| Formula | Symmetry | Case | Theory | Remark | Result | expt. |
|---|---|---|---|---|---|---|
| CoRh3O8 | R-3m | - | rVV10 | doubtful | G_VRH 33.09 GPa; E_VRH 87.32 GPa; elastic constant C11 294.1 GPa; elastic constant C12 105.5 GPa; elastic constant C13 31.23 GPa; elastic constant C33 55.30 GPa | - |
| Zn4Si | I4/m | on the lattice of Al4Si | DFT (PBEsol) | - | ρλ product along [001] 7.612 10⁻¹⁶ Ω m² | - |
| cubic Fe4MgY | F-43m | - | HSE12s | doubtful | minimum optical phonon frequency ω_min at the Γ point (imaginary modes negative) -271.6 1/cm | - |
| tetragonal CoTa2 | I4/mcm | +2% biaxial strain in the (110) plane | r2SCAN+SOC | - | E_strained − E_unstrained 11.28 meV atom⁻¹; average in-plane stress (σxx + σyy)/2 (tensile > 0) 5.537 GPa | - |
| hexagonal Al3Ca3In2Zn | P-62m | - | TM | doubtful: it includes the strain energy of another functional's geometry | E_f -0.27 eV atom⁻¹ | - |
| monoclinic BrCClN2Sr2 | Cm | - | OFR2 | - | average electron effective mass 0.46 m_e | - |
| Li2GeS3 | Cc | - | HSE06 hybrid DFT | - | calculated bandgap energy 3.65 eV | - |
| tetragonal AlMgZn | I4mm | - | rev-vdW-DF2 | - | E_f -0.03 eV atom⁻¹ | - |
| trigonal Ge2TaTi3 | P-3m1 | - | HSE06 hybrid DFT | - | elastic constant C33 271.7 GPa; elastic constant C44 72.43 GPa; Poisson's ratio (Hill) 0.291; polycrystalline longitudinal sound velocity 5.630 km/s; vt (polycrystal) 3.058 km/s; θD from the mean sound velocity 405.7 K | - |
| rhombohedral MgS2Te2Zn3 | R3m | - | PET-OMAD-S (machine-learned potential) | - | average volume per atom 24.4 Å3/atom | - |
| rhombohedral NaO6Pb2Sc | R3 | - | MACE-MPA-0 (machine-learned potential) | - | average volume per atom 13.9 Å3/atom | - |
| hexagonal OSr | P6_3/mmc | started as wurtzite | DSH | - | calculated minimum direct band gap 5.804 eV | OSr (phase not stated): smallest direct gap = 5.79 eV (2 K, at X) |
| BaIr2Cu | R3m | - | PET-OMat-S (machine-learned potential) | without LO-TO splitting | highest Γ-point phonon frequency 208 1/cm | - |
| HfTiAgCu | P4mm | - | PET-OMat-S (machine-learned potential) | - | G_VRH 55.92 GPa; E_VRH 144.4 GPa; elastic constant C11 161.6 GPa; elastic constant C12 94.01 GPa; elastic constant C13 91.35 GPa; elastic constant C33 160.0 GPa | - |
| cubic InIrMgZr | F-43m | +1.5% biaxial strain in the (001) plane | r2SCAN meta-GGA | - | crystallographic density Dx 9.686 g/cm^3; average nearest-neighbor distance 2.866 angstrom; minimum distance from Ir to its nearest neighbors 2.866 angstrom; longest Ir bond length in the first coordination shell 2.866 angstrom; out-of-plane strain normal to (001) -2.054 % | - |
| tetragonal La2Zn | P4/mmm | - | HSE06 hybrid DFT | - | elastic constant C33 44.00 GPa; elastic constant C44 28.40 GPa; Poisson's ratio (Hill) 0.231; polycrystalline longitudinal sound velocity 3.210 km/s; vt (polycrystal) 1.899 km/s; θD from the mean sound velocity 199.4 K | - |